Task: estimate the r2SCAN result for the complex formed by beryllium at the aluminum position and hydrogen at an interstitial site in aluminum arsenide (charge 0, C3v symmetry, atom: the defect's Be, with 1 H and 3 As as neighbours).
Answer: on-site force constant along the stiffest axis (all other atoms fixed) 8.78 eV/Å², on-site force constant along the intermediate principal axis (all other atoms fixed) 8.75 eV/Å² and self-force constant along the softest principal axis with the rest of the lattice frozen 3.05 eV/Å²

Q: What does r2SCAN give for the complex formed by a calcium vacancy defect and a fluorine self-interstitial in fluorite calcium fluoride (charge -1, C3v symmetry, atom: the defect's F, with 1 F as neighbours) (remark: the structure may be metastable in r2SCAN)?
A: The on-site force constant along the stiffest axis (all other atoms fixed) is 31.7 eV/Å², the on-site force constant along the intermediate principal axis (all other atoms fixed) is 2.18 eV/Å² and the self-force constant along the softest principal axis with the rest of the lattice frozen is 1.86 eV/Å².

Q: What does r2SCAN give for Mg on In's site next to N on O's site in bixbyite In2O3 (space group Ia-3) (charge +1, C1 symmetry, atom: the defect's N, with 1 O, 1 Mg and 2 In as neighbours)?
A: The on-site force constant along the stiffest axis (all other atoms fixed) is 30.5 eV/Å², the on-site force constant along the intermediate principal axis (all other atoms fixed) is 9.13 eV/Å² and the self-force constant along the softest principal axis with the rest of the lattice frozen is 7.07 eV/Å².

Task: estimate the r2SCAN result for the complex formed by hafnium at the germanium position and silicon at the germanium position in quartz-type germanium oxide (charge 0, C1 symmetry, atom: the defect's Si, with 4 O as neighbours).
Answer: on-site force constant along the stiffest axis (all other atoms fixed) 51.4 eV/Å², on-site force constant along the intermediate principal axis (all other atoms fixed) 43.7 eV/Å² and self-force constant along the softest principal axis with the rest of the lattice frozen 42.7 eV/Å²

Task: estimate the r2SCAN result for the complex formed by oxygen at the nitrogen position and sulfur at the nitrogen position in boron nitride (space group No. 216) (charge 0, Cs symmetry, atom: the defect's O, with 3 B as neighbours).
Answer: on-site force constant along the stiffest axis (all other atoms fixed) 38.3 eV/Å², on-site force constant along the intermediate principal axis (all other atoms fixed) 33.2 eV/Å² and self-force constant along the softest principal axis with the rest of the lattice frozen 14.7 eV/Å²

Task: estimate the r2SCAN result for the complex formed by magnesium at the hafnium position and nitrogen at the oxygen position in hafnium dioxide (space group No. 29) (charge +3, at a 3-fold site of O, C1 symmetry, atom: the defect's N, with 2 O, 1 Hf and 1 Mg as neighbours).
Answer: on-site force constant along the stiffest axis (all other atoms fixed) 55.3 eV/Å², on-site force constant along the intermediate principal axis (all other atoms fixed) 50.8 eV/Å² and self-force constant along the softest principal axis with the rest of the lattice frozen 9.87 eV/Å²

Q: What does r2SCAN give for the complex formed by boron at the gallium position and boron at the gallium position in gallium(III) nitride (charge +1, C1 symmetry, atom: the defect's B with the shorter distance to its nearest N, with 3 N as neighbours) (remark: further local modes may be missing)?
A: The on-site force constant along the stiffest axis (all other atoms fixed) is 27.1 eV/Å², the on-site force constant along the intermediate principal axis (all other atoms fixed) is 26.3 eV/Å² and the self-force constant along the softest principal axis with the rest of the lattice frozen is 17.0 eV/Å².

Q: What does r2SCAN give for the complex formed by boron at the beryllium position and boron at the beryllium position in wurtzite beryllia (space group No. 186) (charge -1, C1 symmetry, atom: the defect's B with the shorter distance to its nearest O, with 3 O and 1 B as neighbours)?
A: The on-site force constant along the stiffest axis (all other atoms fixed) is 38.6 eV/Å², the on-site force constant along the intermediate principal axis (all other atoms fixed) is 24.8 eV/Å² and the self-force constant along the softest principal axis with the rest of the lattice frozen is 18.5 eV/Å².